compound	system	functional	remark	result
a 2-atom Pt cluster on bare Ge(100), with buckled dimers (p(2×2))	lowest form found, including any reaction with the surface	HSE06+D3(BJ)//r2SCAN+rVV10	the same calculation in r2SCAN+rVV10 missed its lab check; may include a change of the surface itself; an atom lies within the surface; it reacts with the surface, and a lower structure may well be missing	per-atom dissociation energy of the supported cluster into isolated adatoms 0.18 eV
Rh cluster with 2 atoms on Al(111)	putative ground state, reactive adsorption included	r2SCAN+rVV10	this method missed its lab check; it reacts with the surface, and a lower structure may well be missing	per-atom dissociation energy of the supported cluster into isolated adatoms 0.32 eV
Sn_5 on single-layer WS2	putative global minimum, unreacted with the surface	r2SCAN+rVV10	this method missed its lab check	per-atom dissociation energy of the supported cluster into isolated adatoms 1.62 eV; binding energy of one atom to the rest of the adsorbed cluster, relative to an isolated adatom (positive if bound) 2.18 eV; average binding energy per atom of the supported cluster, free-atom reference (positive = bound) 2.63 eV; splitting energy into 3-atom + 2-atom adsorbed clusters 2.91 eV
Ta_2 on hydroxylated m-HfO2(-111) (2.3 terminal and 2.3 bridging OH groups per nm²)	putative ground state, reactive adsorption included	DFT-PBEsol	the same calculation in r2SCAN+rVV10 missed its lab check; may include a change of the surface itself; it reacts with the surface, and a lower structure may well be missing	per-atom dissociation energy of the supported cluster into isolated adatoms 1.22 eV
supported Mg cluster of 6 atoms on α-SiO2(101) (cristobalite) with 4.9 single SiOH/nm²	putative global minimum, unreacted with the surface	rev-vdW-DF2	the same calculation in r2SCAN+rVV10 missed its lab check; may include a change of the surface itself	per-atom dissociation energy of the supported cluster into isolated adatoms 0.31 eV; binding energy of one atom to the rest of the adsorbed cluster, relative to an isolated adatom (positive if bound) 0.33 eV; formation energy per atom relative to the bulk metal 0.89 eV; average binding energy per atom of the supported cluster, free-atom reference (positive = bound) 0.48 eV; splitting energy into 4-atom + 2-atom adsorbed clusters 0.64 eV; splitting energy into 3-atom + 3-atom adsorbed clusters 1.03 eV
Mn_3 on O-terminated TiN(111), O filling every site of the next N layer	putative global minimum, unreacted with the surface	RPBE	the same calculation in r2SCAN+rVV10 missed its lab check; an idealized termination	per-atom dissociation energy of the supported cluster into isolated adatoms -0.11 eV; binding energy of one atom to the rest of the adsorbed cluster, relative to an isolated adatom (positive if bound) 0.04 eV; average binding energy per atom of the supported cluster, free-atom reference (positive = bound) 1.97 eV
Sb cluster with 5 atoms on Ag(111)	putative global minimum, unreacted with the surface	r2SCAN+rVV10	this method missed its lab check	per-atom dissociation energy of the supported cluster into isolated adatoms 0.44 eV; binding energy of one atom to the rest of the adsorbed cluster, relative to an isolated adatom (positive if bound) 0.42 eV; average binding energy per atom of the supported cluster, free-atom reference (positive = bound) 3.13 eV; splitting energy into 3-atom + 2-atom adsorbed clusters 0.45 eV
6-atom Zn cluster on the bare (001) surface of tetragonal, β-Mo2N-type W2N	putative global minimum, unreacted with the surface	DFT-PBEsol	the same calculation in r2SCAN+rVV10 missed its lab check; the surface is metastable, as it has a lower form	per-atom dissociation energy of the supported cluster into isolated adatoms 0.02 eV; binding energy of one atom to the rest of the adsorbed cluster, relative to an isolated adatom (positive if bound) -0.27 eV; formation energy per atom relative to the bulk metal -0.45 eV; average binding energy per atom of the supported cluster, free-atom reference (positive = bound) 2.03 eV; splitting energy into 4-atom + 2-atom adsorbed clusters 0.64 eV; splitting energy into 3-atom + 3-atom adsorbed clusters 0.61 eV